First-principles data

HSE06 on r2SCAN geometries predicts that an O atom (bonded to 2 Ga and 2 Zn; 3.97 Å from the defect) at an O vacancy (charge +2; the missing O was bonded to 2 In and 2 Zn; nearest metals In at 2.0 Å, Zn at 2.2 Å, Zn at 2.3 Å, Ga at 3.4 Å and Ga at 3.8 Å) in amorphous InGaZnO4 of low density (5.24 g/cm³) (remark: such values missed their lab check; a learned potential made the glass; includes a lasting rearrangement of the glass; the sign means little, as η is near 1) has a quadrupole coupling C_Q of ¹⁷O of -2.86 MHz.